{"formula": "AsOF", "sg": "P21", "xc": "DFT-LDA", "average volume per atom [Å³/atom]": 14.3}
{"formula": "scheelite lutetium orthovanadate", "case": "uniaxial strain ε = +2% along [110]", "xc": "hybrid DFT (HSE06)", "strong-absorption edge at α = 10 × 10⁴ cm⁻¹ [eV]": 4.576, "R(589 nm) [%]": 15.18, "n(589 nm)": 2.276, "extinction coefficient κ (λ = 589 nm)": 0.000, "n(193 nm)": 2.263, "extinction coefficient κ (λ = 193 nm)": 1.069}
{"formula": "SrGe2I6", "sg": "C2/m", "case": "-1% biaxial strain in the (001) plane", "xc": "r2SCAN+rVV10", "a-axis length [Å]": 18.43, "cell length b [Å]": 4.336, "cell parameter along the c axis [Å]": 8.935, "calculated density [g/cm³]": 4.719, "mean distance to the closest neighbouring atom [Å]": 3.026, "shortest I nearest-neighbour distance [Å]": 2.960}
{"formula": "TiNb2Si2", "sg": "P4/mbm, tetragonal", "xc": "hybrid DFT (HSE06)", "theoretical electronic band gap [eV]": 0.00}
{"formula": "Ru2Ag2Co", "sg": "R3m, rhombohedral", "case": "up-up-down spin configuration", "xc": "BEEF-vdW", "N(E) within ~0.4 eV of EF [states/eV per atom]": 1.010, "spin polarization around the Fermi energy [%]": -7.17, "largest local spin magnetic moment μ_spin [Bohr magnetons]": 1.693, "energy relative to the state initialized with parallel spins [meV per Co atom]": -0.770}
{"formula": "Na2CdCl4", "sg": "C2/m, monoclinic", "xc": "DFT (r2SCAN)", "enthalpy of formation [eV/atom]": -1.73}
{"formula": "strontium stannate", "sg": "Imma, orthorhombic", "case": "[010] axis strained by +3.6%, remaining dimensions unchanged", "xc": "DFT (PBEsol)", "energy relative to the unstrained structure [meV atom⁻¹]": 12.07, "σ_uniaxial (tensile > 0) [GPa]": 8.014}
{"formula": "BiTe2I4", "sg": "P-1", "xc": "PBEsol+D3(BJ)", "remark": "doubtful: it includes the strain energy of another functional's geometry", "enthalpy of formation [eV/atom]": -0.51}